Calculated properties

Within r²SCAN+rVV10, MgPSe3(0001) (R-3) on Sc2O2S(0001) (P63/mmc) is found to have a work per unit area to separate the interface into two free surfaces of 0.40 J m-2, a shortest nearest-neighbour distance across the interface of 3.31 Å and an interface dipole Δ of -0.68 eV.